Calculations on the boron–aluminum complex (B_Si–Al_Si) in zinc-blende carborundum (3C polytype, charge -1, spin 1/2, about Cs symmetry, nucleus: C with 4 Si at 1.88 to 1.89 Å, 2.97 Å from the atom with the most spin, mean of 2 alike) with r²SCAN on HSE06 geometries (remark: in a test radical the isotropic part was over 25% off the all-electron value) yield an A_iso(¹³C) of 9.00 MHz and a b(¹³C) (where A∥ = a + 2b) of 4.50 MHz.